Computed values

| compound | symmetry | system | method | remark | ΔE<sub>f</sub> [eV] |
|---|---|---|---|---|---|
| MgO<sub>3</sub>Si | No. 12 | neutral O vacancy defect (next to 1 Mg and 2 Si), supercell size: 30 atoms, reference: pure elements | MACE-MPA-0 (machine-learned potential) | - | 7.5 |
| alpha-As | - | neutral interstitial H, supercell size: 32 atoms, reference: pure elements | PBE | - | 1.0 |
| WC-type NNb | - | neutral interstitial O, 36-site supercell, μ_Nb at the Nb-rich limit | PBEsol | - | 0.5 |
| Al<sub>3</sub>BiGaSb<sub>3</sub> | No. 25 | neutral antisite Sb on the Bi sublattice, supercell size: 32 atoms, reference: pure elements | r2SCAN+D4 | doubtful: it includes the strain energy of another functional's geometry | -0.6 |
| Al<sub>2</sub>LaO<sub>6</sub>Y | No. 155 | neutral Y vacancy defect, supercell size: 40 atoms, reference: pure elements | SevenNet-l3i5 (machine-learned potential) | - | 11.2 |
| O<sub>3</sub>SiZn | No. 8 | neutral O vacancy defect (site 1 of 6), supercell size: 40 atoms, reference: pure elements | r²SCAN | doubtful: it relaxed to a cell whose proportions differ from the given one's by over 8% | 5.8 |
| GeSSe<sub>3</sub>Sn | No. 156 | neutral interstitial Ge, supercell size: 24 atoms, reference: pure elements | vdW-DF2 | doubtful: it includes the strain energy of another functional's geometry | 0.7 |
| In3GaTe4 | P3m1 | neutral O interstitial, 32-atom cell, from the pure elements | PBE+D3(BJ) | - | -1.1 |
| In<sub>2</sub>Te<sub>3</sub> | No. 71 | neutral Te vacancy defect (site 1 of 4), 30-site supercell, μ_In at the In-rich limit | PBEsol | doubtful: it includes the strain energy of another functional's geometry | 0.8 |
| CdSSe<sub>4</sub>Zn<sub>4</sub> | No. 8 | neutral interstitial Se, supercell size: 30 atoms, reference: pure elements | r²SCAN | doubtful: it includes the strain energy of another functional's geometry | 1.8 |
| In<sub>4</sub>SSe<sub>3</sub> | No. 156 | neutral interstitial In, supercell size: 32 atoms, reference: pure elements | PBE+D4 | doubtful: it includes the strain energy of another functional's geometry | 1.4 |
| Heusler Ag<sub>2</sub>InLi | - | neutral In vacancy defect, supercell size: 32 atoms, reference: pure elements | r²SCAN | - | 1.5 |
| AlGaP<sub>2</sub> | No. 115 | neutral P vacancy defect, supercell size: 32 atoms, reference: pure elements | PET-OMat-S (machine-learned potential) | - | 3.5 |
| ScGaAlN3 | P3m1 | neutral Ga vacancy, 24-atom cell, from the pure elements | PBE | - | 5.3 |
| SSe<sub>2</sub>TeZn<sub>4</sub> | No. 111 | neutral antisite Se on the S sublattice, supercell size: 32 atoms, reference: pure elements | PBEsol | - | 0.2 |
| HfZr2N3 | P-3m1 | neutral N interstitial, 24-atom cell, from the pure elements | PBE | - | 2.9 |
| HfZrSe2Te2 | P3m1 | neutral Zr-on-Hf antisite, 24-atom cell, from the pure elements | PBEsol | doubtful: it includes the strain energy of another functional's geometry | -0.1 |
| AlAs<sub>5</sub>In<sub>6</sub>P<sub>2</sub> | No. 1 | neutral In vacancy defect (site 6 of 6), supercell size: 28 atoms, reference: pure elements | r2SCAN+rVV10 | doubtful: it includes the strain energy of another functional's geometry | 3.9 |
| Ga<sub>3</sub>InSe<sub>3</sub>Te | No. 156 | neutral antisite Ga on the In sublattice, -0.75% biaxial strain in the (0001) plane of the ordered structure, 32-atom supercell, referenced to the pure elements | PBE+D3(BJ) | - | -0.2 |
| BrClNa<sub>6</sub>O<sub>2</sub> | No. 225 | neutral Na vacancy defect, supercell size: 40 atoms, reference: pure elements | SevenNet-0 (machine-learned potential) | - | 2.2 |
| Mg2InGa3O8 | R-3m | neutral O interstitial, 28-atom cell, from the pure elements | LDA | doubtful: it includes the strain energy of another functional's geometry | 1.2 |
| SnTe | No. 166 | neutral antisite Te on the Sn sublattice, (0001) biaxial strain ε = +0.75%, 32-atom cell, Te-rich limit | AM05 | - | 0.6 |
| MgLuIn3Ga3 | P-4m2 | neutral Mg vacancy, 32-atom cell, from the pure elements | PBEsol | doubtful | 0.5 |
| LiNaO<sub>6</sub>Ta<sub>2</sub> | No. 146 | neutral antisite Li on the Na sublattice, supercell size: 40 atoms, reference: pure elements | MACE-MPA-0 (machine-learned potential) | - | -0.3 |
| AuBiCuSn | No. 156 | neutral antisite Sn on the Cu sublattice, supercell size: 36 atoms, reference: pure elements | SevenNet-l3i5 (machine-learned potential) | - | 0.5 |
| GaSe | No. 187 | neutral interstitial Li, (0001) biaxial strain ε = -0.75%, 32-atom cell, Se-rich limit | PBE+D3(BJ) | doubtful | -0.4 |
| Ga<sub>3</sub>InO<sub>6</sub> | No. 146 | neutral antisite In on the Ga sublattice (site 2 of 3), supercell size: 40 atoms, reference: pure elements | PBEsol | - | 1.0 |
| C<sub>2</sub>SiW | No. 186 | neutral interstitial H, supercell size: 32 atoms, reference: pure elements | LDA | doubtful: it includes the strain energy of another functional's geometry | -0.5 |
| PtTe | No. 166 | neutral interstitial N, 28-site supercell, μ_Te at the Te-rich limit | PBE | - | 3.0 |
| C<sub>2</sub>MoSi | No. 160 | neutral interstitial Mo, supercell size: 28 atoms, reference: pure elements | MS2 | doubtful: it includes the strain energy of another functional's geometry | 2.6 |
| CGeSi<sub>2</sub> | No. 160 | neutral antisite C on the Si sublattice (3-fold site), supercell size: 28 atoms, reference: pure elements | PBEsol | - | 3.6 |
| GeIn<sub>2</sub>Te<sub>4</sub> | - | neutral antisite In on the Ge sublattice in a sheet, supercell size: 28 atoms, reference: pure elements | PBEsol | doubtful: the cell's symmetry or starting geometry may have kept it from a lower structure | -0.5 |